Zr2Mn5B4 (Fmmm); r²SCAN; magnetic moment 0.00 μB/atom
Co4Ir (I4/m, #87); r²SCAN; magnetic moment 1.73 μB/atom
Cu2Mg11O13 (C2/m); r²SCAN; magnetic moment 0.00 μB/atom
EuCuSn2 (Cmcm, #63); r²SCAN; magnetic moment 0.00 μB/atom
RbAgPuTe3 (Cmcm); r2SCAN+rVV10; magnetic moment 0.00 μB/atom
copper germanate (P-1, #2); r²SCAN; magnetic moment 0.00 μB/atom
MnCuAu4 (C2/m, #12); r²SCAN; magnetic moment 0.00 μB/atom
TiCoPt6 (P4/mmm, #123); r²SCAN; magnetic moment 0.40 μB/atom
CdRuCl6 (C2/m, #12); r2SCAN+rVV10; magnetic moment 0.00 μB/atom
VCo2Ni (R-3m, #166); r²SCAN; magnetic moment 0.28 μB/atom
Zn3Mn2Si4O14 (C2/c, #15); r2SCAN+U; magnetic moment 0.35 μB/atom
Ti3V4Mo2 (C2/m); r²SCAN; magnetic moment 0.00 μB/atom
FeRhS4 (P21/c); r²SCAN; magnetic moment 0.14 μB/atom
Zr6RuCu5 (Cmmm); r²SCAN; magnetic moment 0.19 μB/atom
Ni(HSeO3)2·4H2O (C2/c, #15); r2SCAN+U+rVV10; magnetic moment 0.00 μB/atom
Bi2CuMnO6 (C2/m, #12); r2SCAN+U; magnetic moment 0.00 μB/atom